Computed values

hexagonal La3CuSnSe7 in P6_3, -1% (0001) biaxial strain by r2SCAN -> out-of-plane strain normal to (0001) 1.824 %
alpha-lithium nitride, -1.2% (0001) biaxial strain by PBEsol -> out-of-plane strain normal to (0001) 0.114 %
MgWN2 in P63/mmc, -1% biaxial strain in the (0001) plane by HSE06 -> out-of-plane strain normal to (0001) 0.340 %
trigonal Cd2Hg2STe3 in P3m1, -1% (0001) biaxial strain by r2SCAN -> out-of-plane strain normal to (0001) 0.788 %
W2V2STe7 in P3m1, +1% biaxial strain in the (0001) plane by r2SCAN+rVV10 -> out-of-plane strain normal to (0001) -0.469 %
trigonal BaLaPd2P2 in P-3m1, -2.4% (0001) biaxial strain by r2SCAN -> out-of-plane strain normal to (0001) 1.753 %
Ta4SnC2As in P-6m2, +0.8% biaxial strain in the (0001) plane by r2SCAN -> out-of-plane strain normal to (0001) -0.822 %
hexagonal K2ScInO4 in P-6m2, +1% (0001) biaxial strain by HSE06 -> out-of-plane strain normal to (0001) -0.433 %
chi-WCo3, -2.4% (0001) biaxial strain by PBEsol -> out-of-plane strain normal to (0001) 1.445 %
rhombohedral Ba2BiBr in R-3m, -2% (0001) biaxial strain by HSE06 -> out-of-plane strain normal to (0001) 2.213 %
rhombohedral Ba3Y4O9 in R3, +2.4% (0001) biaxial strain by PBEsol -> out-of-plane strain normal to (0001) -1.280 %
rhombohedral BaLa2Ir in R-3m, +1% (0001) biaxial strain by r2SCAN -> out-of-plane strain normal to (0001) -0.642 %
Co5Cu3 in R-3m, +2.25% biaxial strain in the (0001) plane by PBEsol -> out-of-plane strain normal to (0001) -1.287 %
Ta2Nb2VN5 in P-6m2, -1.5% biaxial strain in the (0001) plane by r2SCAN -> out-of-plane strain normal to (0001) 0.527 %
rhombohedral MgZn6S6Se in R3m, +2% (0001) biaxial strain by r2SCAN -> out-of-plane strain normal to (0001) -1.224 %
GaAl5N5Sb in P3m1, +0.75% biaxial strain in the (0001) plane by r2SCAN+rVV10 -> out-of-plane strain normal to (0001) -0.326 %
Sb2Si3S9 in P63/m, -1% biaxial strain in the (0001) plane by r2SCAN+D3(BJ) -> out-of-plane strain normal to (0001) 0.929 %
hexagonal W3GaC2 in P6_3/mmc, -1.6% (0001) biaxial strain by r2SCAN -> out-of-plane strain normal to (0001) 1.590 %
trigonal CaLaPd2As2 in P-3m1, -2.25% (0001) biaxial strain by r2SCAN -> out-of-plane strain normal to (0001) 1.681 %
MgGeO3 in R3, -3.6% biaxial strain in the (0001) plane by HSE06 -> out-of-plane strain normal to (0001) 2.241 %
trigonal InGa2TeSe2 in P3m1, -2% (0001) biaxial strain by HSE06+D3 -> out-of-plane strain normal to (0001) 1.349 %
rhombohedral CdZn4Se4Te in R3m, -1% (0001) biaxial strain by HSE06 -> out-of-plane strain normal to (0001) 0.606 %
rhombohedral Pd3Cu2In2 in R-3m, -0.5% (0001) biaxial strain by r2SCAN -> out-of-plane strain normal to (0001) 0.264 %
trigonal Ti3Re8Al in P3m1, -1.5% (0001) biaxial strain by r2SCAN -> out-of-plane strain normal to (0001) 1.497 %